Cd2Mg5S7 (R3m, no. 160) was studied in GGA-PBEsol, where its formation enthalpy equals -1.18 eV per atom.

Within GGA-PBEsol, W2RuPt2Si4 (P3m1) is found to have a formation enthalpy of -0.18 eV per atom.

Pt2Sn3Te10 (P-3m1, no. 164) was studied in r²SCAN+D3(BJ), where its formation enthalpy equals -0.27 eV per atom.

OTi3Zr (Pm-3m, no. 221) was studied in HSE, where its formation enthalpy equals -1.08 eV per atom.

ZnAl2SnN4 (I-42m) was studied in PET-MAD-S 1.6 (machine-learned potential), where its formation enthalpy equals -0.87 eV per atom.

Within LDA, FeNa2S4Sn (Fmm2, no. 42) (remark: doubtful: it includes the strain energy of another functional's geometry) is found to have a formation enthalpy of -0.69 eV per atom.

Fe3GaIn2 (P4/mmm) was studied in LDA (remark: doubtful: it relaxed to a cell whose proportions differ from the given one's by over 8%), where its formation enthalpy equals 0.13 eV per atom.

Bi2In5P2Sb (C2, no. 5) was studied in r²SCAN, where its formation enthalpy equals -0.19 eV per atom.